Calculated properties

Q: What does rev-vdW-DF2 give for a B1 ZnO(110) slab (15.1 Å film) (remark: doubtful: it includes the strain energy of another functional's geometry)?
A: The surface energy is 1.69 J/m2.

Task: estimate the optB86b-vdW result for the (0001) surface of Rb3Bi (space group P63/mmc) (17.4 Å film) (remark: doubtful: it includes the strain energy of another functional's geometry).
Answer: surface energy 0.23 J/m2

Q: What does GGA-PBE give for the (0001) surface of Ni3Sn (space group P63/mmc) (6.3 Å film) (remark: doubtful: it includes the strain energy of another functional's geometry)?
A: The surface energy is 1.31 J/m2.

Task: estimate the GGA-PBE result for an Al<sub>3</sub>Li(100) slab (space group I4/mmm) (10.1 Å film).
Answer: surface energy 0.90 J/m2

Q: What does r²SCAN give for a ReGe<sub>2</sub>(100) slab (space group C2/m) (16.0 Å film)?
A: The surface energy is 1.70 J/m2.

Task: estimate the WC result for an In<sub>5</sub>PAs<sub>4</sub>(11-20) slab (space group R3m) (6.4 Å film) (remark: doubtful: it includes the strain energy of another functional's geometry).
Answer: surface energy 0.61 J/m2

Q: What does GGA-PBEsol give for a SrBa<sub>2</sub>Si<sub>6</sub>(010) slab (space group C2/m) (8.0 Å film)?
A: The surface energy is 0.65 J/m2.

Task: estimate the GGA-PBEsol result for a LiHg<sub>3</sub>(0001) slab (space group P6<sub>3</sub>/mmc) (4.8 Å film) (remark: doubtful: it includes the strain energy of another functional's geometry).
Answer: surface energy 0.56 J/m2

Q: What does vdW-DF-cx give for a Cd<sub>2</sub>SrPSb(11-20) slab (space group P3m1) (4.5 Å film)?
A: The surface energy is 0.69 J/m2.

Task: estimate the PET-OMat-S (machine-learned potential) result for the (10-10) surface of yuanjiangite (SnAu) (3.8 Å film).
Answer: surface energy 0.46 J/m2

Q: What does GGA-PBEsol give for the (010) surface of TaNb3Ru4 (space group Cmmm) (17.8 Å film)?
A: The surface energy is 3.16 J/m2.

Task: estimate the PET-OMAD-S (machine-learned potential) result for a CuPt-ordered In<sub>2</sub>AsSb(11-20) slab (8.9 Å film).
Answer: surface energy 0.43 J/m2

Q: What does GGA-PBEsol give for the (10-10) surface of delta-Ni2Al3 (space group P-3m1) (10.5 Å film) (remark: doubtful: it includes the strain energy of another functional's geometry)?
A: The surface energy is 2.44 J/m2.

Q: What does MACE-MPA-0 (machine-learned potential) give for a rutile MoO<sub>2</sub>(100) slab (9.3 Å film)?
A: The surface energy is 1.13 J/m2.

Task: estimate the SevenNet-l3i5 (machine-learned potential) result for a Ti<sub>2</sub>Zr(11-20) slab (space group P-6m2) (9.4 Å film).
Answer: surface energy 1.14 J/m2

Task: estimate the GGA-PBE result for the (100) surface of K2CdSiSe4 (space group I-4) (11.3 Å film).
Answer: surface energy 0.19 J/m2

Task: estimate the PET-MAD-S 1.6 (machine-learned potential) result for a Zn<sub>2</sub>MgTe<sub>3</sub>(11-20) slab (space group P3m1) (4.4 Å film).
Answer: surface energy 0.29 J/m2

Q: What does PET-MAD-S 1.6+D3(BJ) (machine-learned potential) give for an Al<sub>2</sub>In<sub>2</sub>N<sub>3</sub>As(010) slab (space group Cm) (8.8 Å film)?
A: The surface energy is 1.07 J/m2.

Task: estimate the GGA-PBE result for the (11-20) surface of AuNiSb2 (space group P-3m1) (8.4 Å film).
Answer: surface energy 0.58 J/m2

Task: estimate the AM05 result for the (11-20) surface of AlH3 (space group R-3c) (4.5 Å film) (remark: doubtful: it includes the strain energy of another functional's geometry).
Answer: surface energy 0.55 J/m2

Q: What does PBE+D3(BJ) give for a BeLiP(100) slab (space group P4/nmm) (7.2 Å film) (remark: doubtful: it includes the strain energy of another functional's geometry)?
A: The surface energy is 1.10 J/m2.

Q: What does PET-MAD-S 1.6 (machine-learned potential) give for the (100) surface of Ba2PdO3 (space group Immm) (5.8 Å film)?
A: The surface energy is 1.41 J/m2.

Q: What does PBE+D3 give for a Zn<sub>2</sub>STe(11-20) slab (space group P3m1) (8.1 Å film) (remark: doubtful: it includes the strain energy of another functional's geometry)?
A: The surface energy is 0.33 J/m2.

Q: What does MACE-MPA-0 (machine-learned potential) give for the (100) surface of Ag2InAlSe4 (space group I-4) (15.0 Å film)?
A: The surface energy is 0.51 J/m2.